Simulation summary

diffusion Monte Carlo on cohesion (with LDA's fixed nodes) gives double perovskite Ba<sub>2</sub>O<sub>6</sub>SbSc a cohesive energy by diffusion Monte Carlo of 5.65 eV per atom.
diffusion Monte Carlo on cohesion (with LDA's fixed nodes) gives AlCa<sub>3</sub>N<sub>3</sub> in P2<sub>1</sub>/c a cohesive energy by diffusion Monte Carlo of 4.544 eV per atom.
diffusion Monte Carlo on cohesion (with LDA's fixed nodes) gives Al<sub>17</sub>N<sub>3</sub>O<sub>21</sub> in P1 a cohesive energy by diffusion Monte Carlo of 6.34 eV per atom.
diffusion Monte Carlo on cohesion (with LDA's fixed nodes) predicts that CF-type monocalcium aluminate has a cohesive energy by diffusion Monte Carlo of 6.244 eV per atom.
diffusion Monte Carlo on cohesion (with LDA's fixed nodes) gives cristobalite-type boron phosphate a cohesive energy by diffusion Monte Carlo of 5.96 eV per atom.
diffusion Monte Carlo on cohesion (with LDA's fixed nodes) predicts that SbSe2 in C2/m has a cohesive energy by diffusion Monte Carlo of 2.76 eV per atom.
Measurements on CaSO4 (Cmcm) find a cohesive energy of 2887.8 kJ/mol, or 4.9883 eV per atom (298.15 K, enthalpy of atomisation at 298 K). diffusion Monte Carlo on cohesion (with LDA's fixed nodes) predicts that barite-type calcium sulfate in Pnma has a cohesive energy by diffusion Monte Carlo of 4.99 eV per atom.
diffusion Monte Carlo on cohesion (with LDA's fixed nodes) predicts that K<sub>2</sub>B<sub>4</sub>O<sub>7</sub> (potassium tetraborate) in P-1 has a cohesive energy by diffusion Monte Carlo of 6.07 eV per atom.